Within r2SCAN with half a core hole, an O atom (neighbours Zn at 1.98 Å (which has 4 O), Zn at 2.11 Å (3 O), In at 2.13 Å (6 O), In at 2.16 Å (5 O); 2.82 Å from the defect) at an O vacancy (charge 0; the missing O was bonded to 2 In and 1 Zn; nearest metals Zn at 1.7 Å, In at 1.8 Å, In at 2.3 Å, Ga at 3.2 Å and Ga at 3.2 Å) in amorphous InGaZnO4 generated with a cooling rate of 270 K/ps (1 eV broadening, energy scale calibrated to ZnO's measured peak) (remark: such values missed their lab check; a learned potential made the glass) is found to have an E_onset (O K-edge, σ = 0.25 Mb) of 531.31 eV, an intensity-weighted mean energy of the O K-edge absorption (528–548 eV) of 538.38 eV, an O K-edge XANES peak energy (peak 1 of 2) of 533.8 eV and an E_peak (O K-edge XAS, 2nd of 2 peaks) of 538.4 eV.